Computed values

Sr2ZnGeN in P21/m by r2SCAN meta-GGA => magnitude of CQ(Ge) 74.4 MHz, highest Ge NQR frequency 12.3 MHz, electric field gradient Vzz at N 2.06 ×10²¹ V/m², nitrogen electric field gradient (EFG) asymmetry parameter 0.17, magnitude of CQ(N) 1.02 MHz, highest N NQR frequency 0.808 MHz
AgSb2O6 in C2/m by r2SCAN meta-GGA (remark: elastically unstable) => elastic tensor component C11 294 GPa, elastic tensor component C12 130 GPa, elastic tensor component C13 71.7 GPa, elastic tensor component C22 244 GPa, elastic tensor component C23 58.2 GPa, elastic tensor component C33 126 GPa
Zr4NS in I41md by r2SCAN meta-GGA => reflectance at 450 nm 49 %, reflectance at 550 nm 52 %, reflectance at 633 nm 51 %, reflectance at 650 nm 51 %
SrGaF6 in Fm-3m by r2SCAN meta-GGA => E_f -2.89 eV/atom
BaLaBiO4 in Imma by r2SCAN meta-GGA => electron mass parallel to the a-axis 0.37 m0, me* along b 1.1 m0, me*[001] 4.2 m0
MnAl2Te4 in I-4 by r2SCAN+rVV10 shifted to the HSE06 gap => computed onset energy in excess of the band gap Eg 0.20 eV, photon energy hν at the 10 per micron onset of direct absorption 3.13 eV, coefficient of direct absorption for 589 nm light 0.00 per μm, ideal PCE at 0.5 μm absorber thickness (direct transitions only) 7.6 %
MgPtPuO6 in P-31c by r2SCAN shifted to the HSE06 gap => n(0) 2.48, electronic part of the relative permittivity (εel) 6.16, RI at 589 nm 2.75, long-wavelength birefringence 0.424, birefringence Δn at 589 nm 0.635, photon energy hν at the 1 per micron onset of direct absorption 2.35 eV
Ag2RhV2S6 in P-1 by r2SCAN meta-GGA => magnitude of CQ(V) 5.16 MHz, highest V NQR frequency 1.09 MHz
Hf4Bi2AsP in P-3m1 by r2SCAN meta-GGA => electric field gradient Vzz at Bi -9.57 ×10²¹ V/m², bismuth electric field gradient (EFG) asymmetry parameter 0.00, magnitude of CQ(Bi) 97.7 MHz, highest Bi NQR frequency 16.3 MHz, electric field gradient Vzz at As 0.65 ×10²¹ V/m², arsenic electric field gradient (EFG) asymmetry parameter 0.00
infinite-layer SrFeO2 by r2SCAN+U => E_above_hull 26 meV per atom, D_calc 5.25 g/cm3
TiSbS2 in C2/c by r2SCAN meta-GGA => interband imaginary permittivity ε″ at 0.5 eV 32, interband imaginary permittivity ε″ at 0.75 eV 25, interband imaginary permittivity ε″ at 1 eV 30, interband imaginary permittivity ε″ at 1.25 eV 20, interband imaginary permittivity ε″ at 1.5 eV 14, interband imaginary permittivity ε″ at 2 eV 9.0
Sc6Ge5 in Ibam by r2SCAN meta-GGA => CIE 1976 lightness 76, color coordinate a* 2, b* 2, chroma C* 3